* Bi3NbO7 (No. 20): MACE-MPA-0 (machine-learned potential) lowest zone-center optical phonon frequency (negative if imaginary) -97.18 cm-1
* Sc2FeAl4Si2 (No. 139): SevenNet-l3i5 (machine-learned potential) lowest zone-center optical phonon frequency (negative if imaginary) 96.26 cm-1